Simulation summary

According to DD-r2SCAN, the (Sc_{Hf} + Cu_{i}) complex in m-hafnium(IV) oxide (net spin 1 μB at charge +1 and 0 μB at charge 0) (remark: such values missed their lab check) has a relaxation energy (charge +1, from the geometry of charge 0) of 1.74 eV, a Huang Rhys factor (charge +1, from the geometry of charge 0) of 66, an effective phonon energy (charge +1, along the +1/0 configuration coordinate) of 23 meV, a relaxation energy (charge 0, from the geometry of charge +1) of 1.43 eV, a Huang Rhys factor (charge 0, from the geometry of charge +1) of 61 and an effective phonon energy (charge 0, along the +1/0 configuration coordinate) of 20 meV.